Calculated properties

low-density amorphous InGaZnO4 (5.24 g/cm³), Zn atom (with a share of the trapped electrons; neighbours O at 2.03, 2.13 and 2.15 Å; nearest metal Ga at 2.51 Å; 1.64 Å from the defect) at an O vacancy holding one H (charge -1; as H on metal; the missing O was bonded to 1 Ga and 2 Zn; nearest metals Zn at 1.6 Å, Ga at 1.7 Å, Zn at 2.1 Å, Zn at 2.8 Å and Zn at 3.7 Å)
functional: r2SCAN
remark: such values missed their lab check; a learned potential made the glass; it may ionize in a larger cell; metals trap two of the electrons, and in HSE06 such forms are almost never as stable as charge +1
quadrupole coupling C_Q of ⁶⁷Zn: -21.1 MHz
field-gradient asymmetry η: 0.81